Computed values

At the r2SCAN level, HfZrCuSi<sub>4</sub> (hafnium zirconium copper silicide) [Cmcm, No. 63] shows a modulus of rigidity (G) of 100 GPa and a Young modulus of 241 GPa.
According to r2SCAN, Li7O2Br2Cl [I4/mmm] has a modulus of rigidity (G) of 28 GPa and a Young modulus of 68 GPa.
According to r2SCAN, Ti<sub>2</sub>GaSb<sub>3</sub> (titanium gallium antimonide) [P-4m2, No. 115] has a modulus of rigidity (G) of 72 GPa and a Young modulus of 174 GPa.
According to r2SCAN+rVV10, Nd<sub>7</sub>Se<sub>8</sub> (neodymium selenide) [Fm-3m, No. 225] has a modulus of rigidity (G) of 39 GPa and a Young modulus of 99 GPa.
According to r2SCAN, Ca7MgV8O16 [C2/m] has a modulus of rigidity (G) of 98 GPa and a Young modulus of 243 GPa.
At the r2SCAN level, LaMg<sub>6</sub>Ge<sub>2</sub> (lanthanum magnesium germanide) [C2/m, No. 12] shows a modulus of rigidity (G) of 32 GPa and a Young modulus of 79 GPa.
According to r2SCAN+rVV10, CaFeC (calcium iron carbide) [P4/nmm, No. 129] has a modulus of rigidity (G) of 40 GPa and a Young modulus of 100 GPa.
At the r2SCAN+rVV10 level, Li<sub>2</sub>MoBr<sub>6</sub> (lithium molybdenum bromide) [R-3, No. 148] shows a modulus of rigidity (G) of 11 GPa and a Young modulus of 27 GPa.
According to r2SCAN, Sc<sub>3</sub>Sb<sub>2</sub>Se [Immm, No. 71] has a modulus of rigidity (G) of 46 GPa and a Young modulus of 115 GPa.
At the r2SCAN level, Sc<sub>4</sub>Ni<sub>3</sub>Ru intermetallic [Im-3m, No. 229] shows a modulus of rigidity (G) of 53 GPa and a Young modulus of 139 GPa.
According to r2SCAN, Ti3Al2O [P4132] has a modulus of rigidity (G) of 112 GPa and a Young modulus of 271 GPa.
At the r2SCAN level, Hf<sub>3</sub>Ga<sub>2</sub>Sb (hafnium gallium antimonide) [Pbcm, No. 57] shows a modulus of rigidity (G) of 72 GPa and a Young modulus of 183 GPa.
According to r2SCAN, ordered RuSe<sub>0.5</sub>S<sub>1.5</sub> [P2<sub>1</sub>, No. 4] has a modulus of rigidity (G) of 122 GPa and a Young modulus of 296 GPa.
At the r2SCAN+D4 level, Sb<sub>2</sub>OSe<sub>2</sub> [C2/m, No. 12] shows a modulus of rigidity (G) of 19 GPa and a Young modulus of 46 GPa.
According to r2SCAN+rVV10, 1T-IrTe<sub>2</sub> has a modulus of rigidity (G) of 28 GPa and a Young modulus of 72 GPa.
At the r2SCAN+rVV10 level, BiTiO<sub>3</sub>Br [C2/m, No. 12] shows a modulus of rigidity (G) of 28 GPa and a Young modulus of 72 GPa.
At the r2SCAN+rVV10 level, SbSi<sub>2</sub>Te<sub>4</sub> [C2/m, No. 12] shows a modulus of rigidity (G) of 20 GPa and a Young modulus of 52 GPa.
According to r2SCAN, OsGa<sub>3</sub> intermetallic [P4<sub>2</sub>/mnm, No. 136] has a modulus of rigidity (G) of 78 GPa and a Young modulus of 197 GPa.
At the r2SCAN level, NbW<sub>8</sub> intermetallic [I4/mmm, No. 139] shows a modulus of rigidity (G) of 147 GPa and a Young modulus of 379 GPa.
According to PBEsol, Hf<sub>5</sub>NbN<sub>6</sub> (hafnium niobium nitride) [C2/m, No. 12] has a modulus of rigidity (G) of 163 GPa and a Young modulus of 411 GPa.
According to r2SCAN+rVV10, ordered LaTe<sub>0.75</sub>S<sub>0.25</sub> [R-3m, No. 166] has a modulus of rigidity (G) of 29 GPa and a Young modulus of 75 GPa.
At the r2SCAN level, Cu<sub>4</sub>P<sub>3</sub>Se<sub>4</sub> [P-1, No. 2] shows a modulus of rigidity (G) of 24 GPa and a Young modulus of 61 GPa.
According to r2SCAN, La2Y2O [P4/mmm] has a modulus of rigidity (G) of 37 GPa and a Young modulus of 91 GPa.
At the r2SCAN level, Cr2SiB2 [Cmmm] shows a modulus of rigidity (G) of 169 GPa and a Young modulus of 424 GPa.